Simulation summary

LDA predicts that layered hexagonal ZnO with buckling suppressed by constraint (epitaxially strained to the (0001) plane of the wurtzite phase at 0% biaxial strain) (remark: not checked against measurements) has an a-axis lattice constant of 3.188 Å and a cell length c of 4.806 Å. PBEsol predicts that tetragonal MoSi2 (molybdenum disilicide) [I4/mmm] (C11b lattice, tensile axis [001], 4 GPa isotropic pressure maintained, all other σij relaxed, σ and ε taken from the pressurized state) has a tensile Cauchy stress σ at a strain of 1% of 5.00 GPa, a tensile Cauchy stress σ at a strain of 2.5% of 11.7 GPa, a tensile Cauchy stress σ at a strain of 5% of 20.9 GPa, a tensile Cauchy stress σ at a strain of 7.5% of 27.6 GPa and a tensile Cauchy stress σ at a strain of 10% of 32.5 GPa. ωB97M-V/SMD//B3LYP-D4 with no outer waters and a literature proton hydration energy gives OsO4(aq) + H2O = OsO4(OH)⁻ + H⁺ (remark: this method missed its lab check; the method's mean absolute error on like measurements is 4.1 log units) a negative base-10 logarithm of the acid dissociation constant at 25 °C of 17.2 and a ΔrG° at 25 °C of 98.3 kJ mol⁻¹. transition-state theory on r2SCAN+rVV10 with RPBE's prefactor gives a single Ta adatom at an A step (with a square microfacet) of Co(0001) (remark: this method missed its lab check on barriers) a jump rate per path over the step edge to the lower terrace at 25 °C of 3.4e-09 s⁻¹, a jump rate per path over the step edge to the lower terrace at 100 °C of 4.9e-05 s⁻¹, a jump rate per path over the step edge to the lower terrace at 250 °C of 2.8 s⁻¹ and a jump rate per path over the step edge to the lower terrace at 400 °C of 1200 s⁻¹. HSE06 gives fluorine at an interstitial site paired with fluorine at an interstitial site in monoclinic InGaZnO4 (IGZO) [P2/m] (Ga and Zn ordered in rows, charge -1, spin 1/2, about Cs symmetry, nucleus: F with 1 Ga at 1.89 Å and 1 Zn at 1.99 Å, part of the defect, 2.61 Å from the atom with the most spin, mean of 2 alike) (remark: this charge is never the stable one) a spin density integrated over the atom's Voronoi cell of 0.002 electrons and a p-orbital spin population in the atom's PAW sphere of 0.002 electrons. HISS gives a-In-Ga-Zn-O (In:Ga:Zn = 2:2:1) containing an H_i defect (average over samples) (remark: a learned potential made the glass; not checked against measurements; some of its traps are shallow in r2SCAN, and may ionise in a larger cell) an E_CBM − ε(+1/-1), each charge state in its own ground-state site of -0.25 eV. PBE0-D3(BJ) predicts that the gas-phase reaction Y(NMe2)3 + NH3 → Y(NH2)(NMe2)2 + HNMe2 (remark: not checked against measurements) has a heat of reaction at 298 K (ΔH, negative if exothermic) of -1.8 kJ mol⁻¹ and a reaction entropy ΔSr (298 K, 1 bar) of 23 J/(mol K). optB88-vdW//rev-vdW-DF2 gives atomic Cl adsorbed on Al-terminated θ-CuAl2(001) (remark: the same calculation in rev-vdW-DF2 missed its lab check on binding energies) a Gibbs free energy change on adsorption (harmonic) at 200 °C and 10 Pa of -2.99 eV, a Gibbs free energy change on adsorption (harmonic) at 300 °C and 10 Pa of -2.79 eV and a Gibbs free energy change on adsorption (harmonic) at 400 °C and 10 Pa of -2.60 eV.